Calculated properties

Task: estimate the rev-vdW-DF2 on r2SCAN+rVV10 geometries result for one H2O molecule in amorphous SiO2 (at one cell's lowest site, centred 2.82 Å from the nearest atom of the undisturbed glass, closest contact H to O 2.39 Å) (remark: not checked against measurements; a learned potential made the glass).
Answer: energy of solution from the gas phase (negative if energetically favourable) -0.43 eV